At the GGA-PBE level, As substituting for Te in a sheet of MoTe2 (7.14% As) (remark: doubtful: the moment doesn't fit the electron count, so bands are partly filled on this k-mesh) shows a total magnetic moment per cell of 0.554 Bohr magnetons and a maximum local spin moment of 0.049 Bohr magnetons.
At the GGA-PBE level, Al substituting for Ge in Si2GeO6 (C2) (1 in 4) shows a total magnetic moment per cell of 1 Bohr magnetons and a maximum local spin moment of 0.138 Bohr magnetons.
According to optB88-vdW, I substituting for Se in RuSe2 (Pnnm) (6.25% I) (remark: doubtful: the moment doesn't fit the electron count, so bands are partly filled on this k-mesh) has a total magnetic moment per cell of 0.708 Bohr magnetons and a maximum local spin moment of 0.158 Bohr magnetons.
At the GGA-PBE level, a neutral sulfur antisite on the nickel site in dwornikite (H$_2$NiSO$_5$) (calculated in a cell of 36 atoms) shows a total magnetic moment per cell of 6 Bohr magnetons and a maximum local spin moment of 1.637 Bohr magnetons.
According to LDA, a nitrogen substitutional on carbon (site 6 of 6) in SnSi$_5$C$_6$ (No. 156) (1/24 substitution) (remark: doubtful) has a total magnetic moment per cell of 0.000 Bohr magnetons and a maximum local spin moment of 0.000 Bohr magnetons.
According to GGA-PBE, a neutral rhodium-site vacancy in spinel MnRh$_2$O$_4$ (calculated in a cell of 28 atoms) (remark: doubtful) has a total magnetic moment per cell of 0.015 Bohr magnetons and a maximum local spin moment of 4.425 Bohr magnetons.
According to LDA, a cadmium substitutional on manganese in MnPS$_3$ (No. 12) (1/6 substitution) has a total magnetic moment per cell of 5 Bohr magnetons and a maximum local spin moment of 4.310 Bohr magnetons.
According to GGA-PBEsol, a neutral phosphorus-site vacancy in AlP (No. 205) (calculated in a cell of 32 atoms) has a total magnetic moment per cell of 0.998 Bohr magnetons and a maximum local spin moment of 0.043 Bohr magnetons.
At the GGA-PBEsol level, a boron substitutional on silicon (site 1 of 2) in SnSi$_3$O$_8$ (No. 65) (1/6 substitution) shows a total magnetic moment per cell of 0.952 Bohr magnetons and a maximum local spin moment of 0.278 Bohr magnetons.
At the GGA-PBE level, Al substituting for Sn in SnSi2O6 (C2) (1 in 4) shows a total magnetic moment per cell of 1 Bohr magnetons and a maximum local spin moment of 0.133 Bohr magnetons.
At the GGA-PBE level, F substituting for O (site 1 of 2) in SnSiO4 (C2221) (1 in 16) shows a total magnetic moment per cell of 1 Bohr magnetons and a maximum local spin moment of 0.114 Bohr magnetons.
At the GGA-PBEsol level, an aluminum substitutional on carbon in monoclinic Na$_2$CO$_3$ (1/8 substitution) shows a total magnetic moment per cell of 0.947 Bohr magnetons and a maximum local spin moment of 0.102 Bohr magnetons.
According to GGA-PBE, a germanium substitutional on gallium in Ga$_4$AsN$_3$ (No. 215) (1/16 substitution) (remark: doubtful) has a total magnetic moment per cell of 0.059 Bohr magnetons and a maximum local spin moment of 0.001 Bohr magnetons.
At the HSEsol level, a fluorine substitutional on oxygen (site 1 of 2) in Pb$_2$TiRuO$_6$ (No. 87) (doped with 16.7% fluorine) shows a total magnetic moment per cell of 1 Bohr magnetons and a maximum local spin moment of 0.599 Bohr magnetons.
According to revTPSS, N substituting for O (site 2 of 5) in GeSiO4 (C2) (1 in 24) has a total magnetic moment per cell of 1 Bohr magnetons and a maximum local spin moment of 0.597 Bohr magnetons.
At the r2SCAN+rVV10 level, a neutral carbon-site vacancy (site 2 of 2) in 4H-SiC (calculated in a cell of 72 atoms) shows a total magnetic moment per cell of 2 Bohr magnetons and a maximum local spin moment of 0.099 Bohr magnetons.
According to AM05, a cadmium substitutional on aluminum (site 2 of 4) in InAl$_2$N$_3$ (No. 156) (1/12 substitution) has a total magnetic moment per cell of 0.932 Bohr magnetons and a maximum local spin moment of 0.283 Bohr magnetons.
According to GGA-PBE, a neutral phosphorus-site vacancy (site 3 of 5) in Ga$_6$P$_5$As (No. 156) (calculated in a cell of 36 atoms) (remark: doubtful) has a total magnetic moment per cell of 0.497 Bohr magnetons and a maximum local spin moment of 0.044 Bohr magnetons.
At the LDA level, a neutral silicon-site vacancy in TiSiO$_4$ (No. 216) (calculated in a cell of 24 atoms) shows a total magnetic moment per cell of 4 Bohr magnetons and a maximum local spin moment of 0.684 Bohr magnetons.
According to B3LYP, a magnesium substitutional on aluminum in delafossite AgAlO$_2$ (No. 166) (1/7 substitution) (remark: doubtful) has a total magnetic moment per cell of 0.250 Bohr magnetons and a maximum local spin moment of 0.028 Bohr magnetons.
At the GGA-PBE level, a neutral lithium-site vacancy in griceite (LiF) (calculated in a cell of 32 atoms) shows a total magnetic moment per cell of 1 Bohr magnetons and a maximum local spin moment of 0.078 Bohr magnetons.
At the r²SCAN level, a neutral titanium-site vacancy in MnTiO$_3$ (No. 161) (calculated in a cell of 40 atoms) shows a total magnetic moment per cell of 2 Bohr magnetons and a maximum local spin moment of 4.424 Bohr magnetons.
According to GGA-PBE, a neutral Cd vacancy in CdO (Fm-3m) (32-atom cell) has a total magnetic moment per cell of 2.075 Bohr magnetons and a maximum local spin moment of 0.136 Bohr magnetons.
At the PBE0 level, a neutral titanium-site vacancy in BaSrTi$_2$O$_6$ (No. 107) (calculated in a cell of 30 atoms) (remark: doubtful) shows a total magnetic moment per cell of 0.250 Bohr magnetons and a maximum local spin moment of 0.213 Bohr magnetons.